Computed values

| compound | method | remark | result |
|---|---|---|---|
| single Mo adatom on one pseudomorphic layer of Re grown on Ru(0001) | r2SCAN+rVV10 | the added element's arrangement is assumed | shortest distance to an Re atom at the transition state of the lowest-barrier hop 2.37 Å; zTS − z_top(clean) for the lowest-barrier hop 1.88 Å; Bader charge at the transition state for the most favourable hop 0.30 e; magnitude of the adatom's Hirshfeld spin moment at the transition state of the lowest-barrier hop 0.00 Bohr magnetons |
| a single Ru adatom on Re(0001) | r2SCAN+rVV10 | - | d_min(adatom–Re) at the lowest-energy adsorption site 2.41 Å; elevation above the unadsorbed surface's outermost atom at the energetically lowest site 1.84 Å; Bader charge at the preferred adsorption site -0.32 e; adatom spin moment magnitude (Hirshfeld) at the preferred adsorption site 0.00 Bohr magnetons; energy in the hcp hollow less that in the fcc hollow -0.455 eV |